Simulation summary

Ca2CoSn8 [P4/mmm, #123], neutral missing Sn atom (site 2 of 3), 33-atom cell
functional: TPSS
density of states within about 0.4 eV of the Fermi level: 0.505 states/eV per atom

MnPtCuAl, (110) surface slab, about 11 Å thick, with Ga for the outermost Al
functional: hybrid DFT (HSE06)
work function: 4.53 eV

ordered Fe3Sn0.5Si0.5 [P4/mmm, #123], Sb atom occupying a Sn lattice site, 1 in 4
functional: DFT-LDA
remark: doubtful: it includes the strain energy of another functional's geometry
substitution energy: -0.04 eV

BaC2 [C2/c], (010) surface, 7.1 Å film
functional: DFT (PBEsol)
remark: doubtful: the cells may differ in a second way, such as a distortion that only some of them made, so their differences needn't come from the stated change
surface energy: 0.67 J/m²

Co4PdAl5 [P4/mmm], (110) surface, 6.0 Å film
functional: HISS
remark: doubtful
work function: 4.64 eV

Na4MgZnCl4Br4 [Immm, #71]
functional: WC
remark: doubtful: it includes the strain energy of another functional's geometry
energy of mixing from Na2MgCl2Br2 and Na2ZnCl2Br2 in the Cmmm structure: 0.659 meV/atom

ZrTiCoPd [P4mm]
functional: DFT (r2SCAN)
formation energy: -0.42 eV per atom

MnFeIr4Ga8 [C2/m, #12]
functional: DFT (PBEsol)
net magnetic moment: 0.37 μB per atom

Ba2GeBi2 [C2/m, #12]
functional: DFT (r2SCAN)
lattice constant a: 13.08 Å
lattice constant b: 4.640 Å
lattice constant c: 13.32 Å
density: 6.760 g/cm³
mean distance to the nearest neighbour: 3.053 Å
β of the conventional cell: 111.5 °

AgCuAl3 [I4mm, #107]
functional: DFT (PBEsol)
volume: 15.0 Å³ per atom

LaPdCuSn2 [P4/nmm], (100) surface, 6.7 Å film
functional: r2SCAN+rVV10
surface energy: 1.32 J/m²

VSn2TaTe2Se6 [Pm, #6]
functional: r2SCAN+D3(BJ)
net magnetic moment: 0.10 μB per atom

YFe6Si6 [P6/mmm, #191]
functional: DFT (PBEsol)
volume: 12.2 Å³ per atom

ordered Ba1.5Sr1.5Mg [Immm, #71]
functional: DFT (PBEsol)
density of states within about 0.2 eV of the Fermi level: 1.185 states/eV per atom
shear modulus (Hill average): 8.56 GPa
Young's modulus (Hill average): 21.11 GPa
Poisson's ratio (Hill average): 0.233
longitudinal speed of sound in a polycrystal: 2.764 km/s
transverse speed of sound in a polycrystal: 1.630 km/s

NaAgPbSe2 [P2/c, #13]
functional: hybrid DFT (HSE06)
formation energy: -0.61 eV per atom

ordered NbAs0.5P0.5 [C2, #5], neutral missing As atom (site 2 of 2), 36-atom cell, from the pure elements
functional: hybrid DFT (HSE06)
remark: doubtful: it includes the strain energy of another functional's geometry
formation energy: 4.27 eV

(10-10) dizirconium silicide surface [P-62m, #189], 12.7 Å film
functional: PET-OMAD-S (machine-learned potential)
surface energy: 1.87 J/m²

Cu7Zn2, (10-10) surface slab, about 12 Å thick, with Ni for the outermost Cu
functional: HISS
density of states within about 0.2 eV of the Fermi level: 0.269 states/eV per atom

LaNiCuGa [R3m, #160], Pt atom occupying a Ni lattice site, 1 in 8
functional: DFT (r2SCAN)
lattice constant a: 4.237 Å
lattice constant c: 14.76 Å
mean distance from the doped site to its 7 nearest neighbours: 2.675 Å
change in volume per atom: 1.152 %

SrO4Cl2, free-standing 2D crystal
functional: DFT (r2SCAN)
electron affinity: 1.61 eV

(010) MgBeCd2Te4 surface [Cm, #8], 6.6 Å film
functional: DFT (r2SCAN)
electron affinity: 3.49 eV

KSbF6 [Fm-3m]
functional: GLLB-SC
calculated band gap: 9.82 eV

(10-10) ZrCoC surface [P-62m, #189], 20.6 Å film
functional: DFT (r2SCAN)
net magnetic moment: 0.37 μB per atom

Co2NiCu2 [I4mm, #107]
functional: vdW-DF-cx
density of states within about 0.2 eV of the Fermi level: 0.971 states/eV per atom
spin polarisation near the Fermi level: -65.82 %
largest spin moment on one atom: 1.588 μB

La2PdRh [Pm, #6]
functional: MACE-MPA-0 (machine-learned potential)
elastic Debye temperature: 169.6 K

lanthanum disilicate [P4_32_12, #96]
functional: DFT (r2SCAN)
static dielectric constant: 11.7

Mg2Ir5CoB2 [P4/mbm]
functional: optB88-vdW
density of states within about 0.4 eV of the Fermi level: 0.573 states/eV per atom
spin polarisation near the Fermi level: -29.13 %
largest spin moment on one atom: 1.744 μB

Cs2CdTiO4 [I-4, #82]
functional: DFT (PBEsol)
onset of strong absorption (10 per μm): 4.179 eV
reflectance at 589 nm: 11.95 %
refractive index at 589 nm: 2.057
extinction coefficient at 589 nm: 0.000
refractive index at 193 nm: 2.033
extinction coefficient at 193 nm: 1.145

(110) Ta5W4 surface [I4/mmm, #139], 13.7 Å film
functional: hybrid DFT (HSE06)
calculated band gap: 0.00 eV

Li2TlCl3 [Immm], (010) surface, 5.1 Å film
functional: HISS
ionization potential: 8.04 eV

Au7CuSn8 [P-3m1, #164], neutral missing Au atom (site 2 of 4), 48-atom cell, from the pure elements
functional: SG4
remark: doubtful: it includes the strain energy of another functional's geometry
formation energy: 1.05 eV

ScHfIr2 [Cmmm, #65]
functional: hybrid DFT (HSE06)
calculated band gap: 0.00 eV